Simulation summary

Compound; Case; Theory; Remark; Initial-state contribution to the O 1s binding energy shift from the average over O atoms in the defect-free film [eV]; Initial-state ΔBE(O 1s) vs. the same atom without the defect [eV]
low-density non-crystalline InGaZnO4 (mass density 4.75 g/cm³); "O atom (bonded to 1 In, 1 Ga and 1 Zn; 3.52 Å from the defect) at interstitial H (charge +1; as a hydroxyl; nearest metals Ga at 2.5 Å, Ga at 2.5 Å, Zn at 2.6 Å, In at 2.9 Å and In at 3.2 Å)"; r2SCAN meta-GGA; "not checked against measurements; a learned potential made the glass; the structure isn't a minimum in HSE06; without the cell's charged background, about 0.2 eV higher per unit of positive charge; with the core hole its sign may differ"; 0.01; 0.04